Computed values

Ti5Ir3 (P4/mmm) by r2SCAN → V/N 15 Å³/atom
BaO32Pb7Ti12 (Cm, No. 8) by HSE06+D3 → ΔHf -2.6 eV/atom
Y2ZrO5 (P21/c) by PBE0 → V/N 13 Å³/atom
BaGaSiH (P3m1), (01-12) surface by r2SCAN (remark: may be polar) → specific surface energy 0.8 J/m2